Computed values

Crystal, Method, Remark, Migration energy of the Al self-interstitial atom (SIA) in the [1-20] direction [eV]
Al self-diffusion along the Σ5 (210)[001] symmetric tilt grain boundary in fcc Al, DFT-PBEsol, the same calculation in r2SCAN missed its lab check; may depend on the cell's width, 0.60